Computed values

- Sc2TaNbO8 (P2): GGA-PBE average electron effective mass 1.96 mₑ